DFT results

orthorhombic calcium hafnium sulfide in #63 / rev-vdW-DF2 / mass per unit volume: 5.06 g cm⁻³
triclinic Fe₃(HPO₄)₂(OH)₅·2H₂O in #1 / r2SCAN+U+rVV10 / mass per unit volume: 3.02 g cm⁻³ / energy relative to competing phases: 21 meV/atom
orthorhombic GdRuBeB₃ in #65 / r²SCAN / mass per unit volume: 7.59 g cm⁻³ / cohesive energy of the solid: 5.93 eV atom⁻¹ / density of states at the Fermi level: 0.30 per eV per atom
tetragonal PrIrCuGe₂ in #129 / GGA-PBE / mass per unit volume: 9.59 g cm⁻³ / density of states at the Fermi level: 0.48 per eV per atom